Computed values

Within DFT-LDA, LiInSn2O6 [R3] (remark: doubtful: it includes the strain energy of another functional's geometry) is found to have a heat of formation of -2.0 eV per atom.